compound	system	theory	remark	result
thermal atomic layer deposition of Ir on Ir(111) from IrF₆ and Si₂H₆, with IrF₆ dosed first	doses: 10 Pa for 2 s then 100 Pa for 10 s, with 5 s purges	a mean-field microkinetic model on r2SCAN+rVV10//rev-vdW-DF2 (worse than guessing on published processes)	this model missed its lab check; some by-products' volatility is assumed; saturation is unsure, as dense layers rebuild the surface; no growth of Ir; that may be false, as this functional puts deposition too far uphill	net areal density of Ir atoms added per cycle at 200 °C 0.0061 atoms/nm²; net areal density of Ir atoms added per cycle at 300 °C 0.0098 atoms/nm²
thermal ALD of IrSi on Si-terminated IrSi(011) (axes b < a < c) from Ir(acac)(CO)2, then SiH4, then H2	doses: 10 Pa for 2 s then 100 Pa for 10 s then 100 Pa for 10 s, with 5 s purges, acac: acetylacetonate	a mean-field microkinetic model on optB88-vdW//rev-vdW-DF2 (worse than guessing on published processes)	this model missed its lab check; growth from the precursor alone may be false; the precursor already loosens a ligand as it lands; the model has no sink for the precursor's carbon, so any that stays limits growth; saturation is unsure, as dense layers rebuild the surface; no growth of IrSi, with solid SiO2 favoured; that may be false, as this functional puts deposition too far uphill	net areal density of Ir atoms added per cycle at 200 °C 0.11 atoms/nm²; net areal density of Si atoms added per cycle at 200 °C 0.18 atoms/nm²